Computed values

gaseous 1,3,5-C6H3F3 (name: 1,3,5-trifluorobenzene) was studied in ωB97M-V//ωB97X-D3(BJ), where its change in the cation's energy on relaxing from the neutral's geometry equals -0.27 eV.
Within ωB97M-V//ωB97X-D3(BJ), gaseous In(NMe2) (name: (dimethylamido)indium) is found to have a change in the cation's energy on relaxing from the neutral's geometry of -0.50 eV.